Computed values

1. hydroxylated rutile SnO2 (110) surface with terminal and bridging OH densities of 4.7 and 4.7 nm⁻² respectively, reaction O-H* + InMe2(dmp) → O-InMe(dmp)* + CH4 (first ligand exchange; dmp = 3-dimethylaminopropyl), periodic surface cell, 1.29 nm²: transition-state theory on r2SCAN+rVV10 (remark: this method missed its lab check on barriers; a barrierless path may exist; a higher saddle may lie on the way; other bonds change too; sensitive to the slab's thickness) log10(k/s⁻¹) from the adsorbed state at 100 °C 9.7, log10(k/s⁻¹) from the adsorbed state at 200 °C 10.2, log10(k/s⁻¹) from the adsorbed state at 300 °C 10.6, log10(k/s⁻¹) from the adsorbed state at 400 °C 10.9
2. (100) surface of HfF4, ligand transfer F* + BCl3 → Cl* + BFCl2, which hands Cl to a top Hf atom (originally bonded to 6 F), 1.52 nm^2 surface supercell: HSE06-D3(BJ)//r2SCAN+rVV10 (remark: r2SCAN+rVV10 missed its lab check on barriers; a more strongly bound state lies off this path) overall barrier including desorption (largest rise from any state to a later one) 0.27 eV
3. cleavage of the Si–Ge bond by aqueous HF2⁻ in the SiF3-Ge(SiH3)3 cluster model of SiGe, 3 additional explicit H₂O, etchant at 1 mol L⁻¹, associative reaction path: PBE0-D3(BJ)/SMD//B3LYP-D4 (remark: this method missed its lab check; the vibrations don't confirm a saddle; ωB97M-V's barriers for Ge and SiGe are far above those from measured etch rates) ΔG‡ at 25 °C (maximum rise in G from the reactants or any prior minimum) 29.9 kJ mol⁻¹, log10(k_Eyring/s⁻¹) per bond at 25 °C with 1 mol/L etchant 7.6
4. activated complex through which SiBr4 and In(CH3)3 exchange ligands in the gas phase to form SiBr3CH3 and In(CH3)2Br, on the singlet surface: ωB97X-D3(BJ) length of the breaking Si–Br bond 2.28 Å, MBO(Si–Br) for the breaking bond 0.98, length of the breaking In–C bond 2.27 Å, MBO(In–C) for the breaking bond 0.63, Si-C distance (forming bond) 2.50 Å, Mayer's bond order for the nascent silicon-carbon bond 0.44
5. one V adatom on a θ-TaN(0001) slab whose next N layer is wholly NH: transition-state theory on r2SCAN+rVV10 with rev-vdW-DF2's prefactor (remark: this method missed its lab check on barriers; the program warned about an electronic state; the slab's magnetism may be an artefact; an idealized termination) single-path hopping rate in the most favorable direction at 25 °C 3.5e-12 s⁻¹, single-path hopping rate in the most favorable direction at 100 °C 2.9e-07 s⁻¹, single-path hopping rate in the most favorable direction at 250 °C 0.12 s⁻¹, single-path hopping rate in the most favorable direction at 400 °C 160 s⁻¹
6. OH- and H-passivated Si(100)-2×1 (one of each per dimer, OH lining one side of the row and H the other), O atom (in a molecule with no bond to the surface; bonded to C; accepting 2 H bonds from O) of intact adsorbed benzaldehyde, areal coverage of 0.85 per square nanometer: r2SCAN ΔSCF on r2SCAN+rVV10 geometries (remark: its lab check passed, but had no case like this; the surface is metastable, as it has a lower form; at best metastable, as a reacted form is lower; less sure, as electrons probably drifted into a level that the hole pulls down) O 1s BE (vs. E_vac of the adsorbate-free surface, one-point calibration to experiment) 537.28 eV
7. loss of one H atom from adsorbed HCOOH to the Mo(321) surface, leaving HCOO* and H*, at a CO precoverage of 9.0 per nm², cell cross-section 1.11 nm^2: harmonic transition-state theory on r2SCAN+rVV10//rev-vdW-DF2 (remark: the same calculation in rev-vdW-DF2 missed its lab check on clean surfaces' barriers; the layer has a lower arrangement that the search missed; the search may have missed a lower arrangement of the layer; any barrier to entering the layer is left out) log10 γ (reaction probability per gas-phase collision with the surface, no blocking by the layer, 300 °C) 0.0
8. one N atom on free-standing monolayer h-BN with a six-atom pore (one ring) whose 6 edge atoms are each terminated by one H, at its landing site: r2SCAN+rVV10 net spin moment 1 Bohr magnetons
9. gas-phase reaction Al(CH3)3 + CH3CH2OH → Al(CH3CH2O)(CH3)2 + CH4: transition-state theory with Eckart tunneling on ωB97M-V//ωB97X-D3(BJ) (remark: this method missed its lab check on rates; overstated, as the saddle lies below the reactants) log₁₀ of the second-order rate constant (cm³ molecule⁻¹ s⁻¹) in the infinite-pressure limit at 100 °C -12.1, log₁₀ of the second-order rate constant (cm³ molecule⁻¹ s⁻¹) in the infinite-pressure limit at 200 °C -12.6, log₁₀ of the second-order rate constant (cm³ molecule⁻¹ s⁻¹) in the infinite-pressure limit at 300 °C -12.9, log₁₀ of the second-order rate constant (cm³ molecule⁻¹ s⁻¹) in the infinite-pressure limit at 400 °C -13.1
10. clean Ge(001)-2×1, reaction Ge2H6(g) → Ge2H5* + H* (dissociative adsorption; Ge2H5 goes to the Sn atom and H to the Ge atom) at neighbouring atoms of two dimers in one row (bare Ge and bare Sn), 2.56 nm² cell: transition-state theory on HSE06-D3(BJ)//r2SCAN+rVV10 (remark: r2SCAN+rVV10 missed its lab check on barriers) common logarithm of the barrier-crossing frequency per free site, in s⁻¹, from the gas at 1 Torr and 300 °C 1.7, common logarithm of the barrier-crossing frequency per free site, in s⁻¹, from the gas at 1 Torr and 400 °C 1.7, common logarithm of the barrier-crossing frequency per free site, in s⁻¹, from the gas at 1 Torr and 500 °C 1.7, log10(k/s⁻¹) from the adsorbed state at 300 °C 6.4, log10(k/s⁻¹) from the adsorbed state at 400 °C 7.3, log10(k/s⁻¹) from the adsorbed state at 500 °C 7.9
11. initially bare Ge(100), with buckled dimers (p(2×2)), then modified (added F: 15.6 per nm²), recoil ejection of F from the surface, kick along the outward normal to the F atom, which has 1 F-Ge bond to the surface and is outermost, 1.28 nm² cell at 0 K: r²SCAN pre-recoil F–Ge bond distance between the kicked species and the surface 1.72 Å, q_Bader of the kicked F (before the kick) -0.62 e
12. theta-alumina, silicon on the aluminum site adjacent to hafnium on the aluminum site (Si_Al–Hf_Al), charge +1, spin 1/2, on the Al site with 4 O at a mean 1.77 Å and the Al site with 6 O at a mean 1.93 Å, about Cs symmetry, nucleus: Al with 6 O at 1.81 to 2.00 Å, 3.05 Å from the atom with the most spin, mean of 2 alike: DD-PBE0 on HSE06 geometries (remark: this charge is never the stable one) ²⁷Al quadrupolar coupling constant -5.18 MHz, Voronoi atomic spin population ρ 0.010 electrons